We ran LC-ωPBE-D3(BJ)/SMD//B3LYP-D4 on the aqueous reaction H2O2 + H14Si9 (SMILES [SiH2]1[SiH]2[SiH2][SiH]3[SiH2][SiH]1[SiH2][SiH]3[SiH2]2) → H2O + H14OSi9 (SMILES O1[SiH]2[SiH2][SiH]3[SiH2][SiH]1[SiH2][SiH]([SiH2]2)[SiH2]3) (1 M in pure H2O, no dissociation, no explicit solvent waters) (remark: checked against only a few measurements) and found that its ΔG of reaction (25 °C) is -462.5 kJ mol⁻¹.

When interstitial H next to interstitial H in Cu2O (Pn-3m) (in its lowest form at each charge) is calculated with DD-r²SCAN (remark: not checked against measurements), the ε(+1/0) − Ev is 0.20 eV, the pressure coefficient of the (+1/0) transition level relative to the valence band maximum is -22 meV/GPa and the shift per unit pressure of the (+1/0) trap depth measured from the conduction band edge, EC − ET is 42 meV/GPa.